Calculated properties

Calculations on Sc3CO2 [Fddd, orthorhombic] with r²SCAN yield an E_form of -2.56 eV atom⁻¹.

Calculations on Rb4Sc15S21 [Cm, monoclinic] with r2SCAN+rVV10 yield an E_form of -2.11 eV atom⁻¹.